cubic diamond (C), substitutional Ru, charge +1, spin 1/2, about D2d symmetry, nucleus: C with 3 C at 1.51 to 1.52 Å and 1 Ru at 1.82 Å, 1.82 Å from the atom with the most spin, mean of 4 alike by r2SCAN on HSE06 geometries (remark: not a gapped ground state in this method; in a test radical the isotropic part was over 25% off the all-electron value) -> A_iso(¹³C) -7.40 MHz, dipolar ¹³C hyperfine coupling constant T (A∥ = a_iso + 2T) 0.90 MHz
4H-CSi, Pt on the Si site, 4H polytype, charge +1, spin 1/2, on the hexagonal site of Si, about Cs symmetry, nucleus: C with 3 Si at 1.86 to 1.87 Å and 1 Pt at 2.07 Å, 2.07 Å from the atom with the most spin by HSE06 hybrid DFT -> A_iso(¹³C) 45.0 MHz, dipolar ¹³C hyperfine coupling constant T (A∥ = a_iso + 2T) 23.8 MHz, net spin within the atom's Voronoi cell 0.251 electrons, atomic s spin population ρs (PAW sphere) 0.010 electrons, l = 1 component of the spin population in the atom's PAW sphere 0.129 electrons